DFT results

monoclinic Cd$_4$S$_5$TeZn$_2$ in Cm, neutral Cd-site vacancy (site 2 of 4), supercell size: 24 atoms / PBEsol (remark: doubtful: it relaxed to a cell whose proportions differ from the given one's by over 8%) / M$_{tot}$ per cell 0.666 μ_B / maximum site-projected spin moment 0.100 μ_B
CaIn2Ir4Ge4 in I-42m / PBEsol / VRH shear modulus G 80.26 GPa / E$_{Hill}$ 204.1 GPa / elastic constant C$_{11}$ 263.2 GPa / elastic constant C$_{12}$ 60.56 GPa / elastic constant C$_{13}$ 114.3 GPa / elastic constant C$_{33}$ 238.0 GPa
Ta5Mo4Pt in P4/mmm, (110) surface, 9.1 Å film / HSE06 / work function φ 4.7 eV
orthorhombic AsBiCa$_2$Cd (100) in Cmc2$_1$, film thickness 8.9 Å / PBEsol / ionization potential (IP) 3.6 eV